DFT (PBEsol) run on PdSe₂ (palladium selenide) (space group Pa3̄), (110) facet, 4.5 Å film finished: surface energy σ = 0.50 J m⁻²
DFT (r2SCAN) run on NaMoO₂ (sodium molybdenum oxide) (space group R3̄m), (112̄0) facet, 5.7 Å film (remark: doubtful: it includes the strain energy of another functional's geometry) finished: surface energy σ = 0.93 J m⁻²